rhombohedral SbScSeTe2 (R3m, No. 160), atomically thin sheet, 2L | PBE+D3(BJ) (remark: doubtful) | average DOS within approximately ±0.2 eV of the Fermi level: 0.213 states/eV per atom